First-principles data

Task: estimate the LDA result for the (10-10) surface of Cr2AlC MAX phase in P63/mmc (no spin).
Answer: surface energy 2.46 J/m2

Q: What does r²SCAN+rVV10 give for Ag2InAlTe4 in I-4, No. 82?
A: The volume is 31.8 Å³/atom.